compound & space group & system & method & remark & ΔE_sub [eV] \\
\hline
Ti4SnSiN2 & P-6m2 & O substituting for N, 1 in 8 & hybrid DFT (HSE06) & doubtful & -0.81 \\
Al3 Ga1 In1 Sb5 & P1 & substitutional Hg impurity at the Al site (Hg_Al) (site 3 of 3), 1 out of 9 & DFT-PBEsol & doubtful & 0.72 \\
Hg1 Se4 Zn3 & P3m1 & substitutional Li impurity at the Hg site (Li_Hg), 1 out of 4 & MACE-MPA-0 (machine-learned potential) & - & -1.66 \\
scheelite-type BaWO4 & - & substitutional Ru impurity at the W site (Ru_W), 1 out of 8 & DFT-PBEsol & doubtful: two programs disagree under PBEsol & 6.33 \\
Ba1 Ca3 Sr2 & P4/mmm & substitutional Y impurity at the Sr site (Y_Sr), 1 out of 8 & PET-OMat-S (machine-learned potential) & - & 0.45 \\
SrCu2GeSe4 & Ama2 & Ga substituting for Ge, 1 in 4 & hybrid DFT (HSE06) & - & -0.11 \\
Ge3 La2 Pt1 & Pmm2 & substitutional Ca impurity at the La site (Ca_La) (next to 8 Ge and 4 Pt), 1 out of 8 & DFT (r2SCAN) & - & 0.77 \\
SiBi4Se7 & P-3m1 & Te substituting for Bi (site 1 of 2), 1 in 12 & DFT (r2SCAN) & doubtful: it includes the strain energy of another functional's geometry & 1.69 \\
Th3P4-type Hf3N4 & - & substitutional Lu impurity at the Hf site (Lu_Hf), 1 out of 24 & SOGGA11 & - & 2.16 \\
A15 V3Pt & - & substitutional Zr impurity at the vanadium site (Zr_V), 1 out of 24 & DFT (r2SCAN) & - & 0.42 \\
S5 Si1 Y6 & C2/m & substitutional In impurity at the Y site (In_Y) (site 1 of 2), 1 out of 18 & r²SCAN+D3(BJ)-ATM & - & 3.50 \\
Cs1 Mn1 Te2 & P-1 & substitutional Cd impurity at the Mn site (Cd_Mn), 1 out of 8 & DFT (r2SCAN) & - & 0.75 \\